CS2 in P6_3/mmc, #194 | rVV10 | formation enthalpy: 1.6 eV per atom
Mg2Sc2Pt3 in R-3m, #166, +1.5% isotropic strain within the (0001) plane | PET-OMAD-S (machine-learned potential) | E_strain: 4.965 meV/atom | average of the two in-plane principal stresses (tension taken as positive): 2.861 GPa